{"compound": "MnNi3Zn2 (10-10)", "space_group": "P-3m1", "system": "7.0 Å film", "method": "HSE12", "mean density of states in a window of roughly ±0.2 eV centred on E_F [states/eV per atom]": 0.160, "spin polarization around the Fermi energy [%]": 45.96, "maximum local spin moment [μ_B]": 4.279}
{"compound": "Nb3N2", "space_group": "R-3c", "method": "HISS", "mean density of states in a window of roughly ±0.2 eV centred on E_F [states/eV per atom]": 0.383}
{"compound": "In2GaAs2Sb (10-10)", "space_group": "P-3m1", "system": "13.6 Å film", "method": "vdW-DF2", "mean density of states in a window of roughly ±0.2 eV centred on E_F [states/eV per atom]": 0.559}
{"compound": "PtCu3", "space_group": "I4/mmm", "method": "DFT (LDA)", "mean density of states in a window of roughly ±0.2 eV centred on E_F [states/eV per atom]": 0.332, "average v_F [10⁵ m/s]": 7.325}
{"compound": "BaMg2Si2 (100)", "space_group": "I4/mmm", "system": "13.8 Å film", "method": "DFT (LDA)", "mean density of states in a window of roughly ±0.2 eV centred on E_F [states/eV per atom]": 0.380}
{"compound": "Pd6AuZn2", "system": "(010) slab, about 11 Å thick ({001} on the underlying tetragonal axes), with Pt for the outermost Pd", "method": "DFT-HSE06", "mean density of states in a window of roughly ±0.2 eV centred on E_F [states/eV per atom]": 0.411}
{"compound": "Hf5C4N (010)", "space_group": "Immm", "system": "9.2 Å film", "method": "DFT-HSE06", "mean density of states in a window of roughly ±0.2 eV centred on E_F [states/eV per atom]": 0.150}
{"compound": "IrTe5 (010)", "space_group": "C2/m", "system": "8.1 Å film", "method": "DFT-PBEsol", "mean density of states in a window of roughly ±0.2 eV centred on E_F [states/eV per atom]": 0.621}
{"compound": "HfNb2Sn (010)", "space_group": "P2_1/m", "system": "7.2 Å film", "method": "HSE12s", "mean density of states in a window of roughly ±0.2 eV centred on E_F [states/eV per atom]": 0.930}
{"compound": "Pd5Cu4 (110)", "space_group": "I4/mmm", "system": "5.7 Å film", "method": "DFT-r2SCAN", "mean density of states in a window of roughly ±0.2 eV centred on E_F [states/eV per atom]": 0.825}
{"compound": "YNiGe2", "space_group": "Cmcm", "system": "(001) surface, 6.2 Å film", "method": "HSE03", "mean density of states in a window of roughly ±0.2 eV centred on E_F [states/eV per atom]": 0.666}
{"compound": "Zr2O", "space_group": "P-3m1", "method": "DFT-HSE06", "mean density of states in a window of roughly ±0.2 eV centred on E_F [states/eV per atom]": 0.241, "average v_F [10⁵ m/s]": 6.830}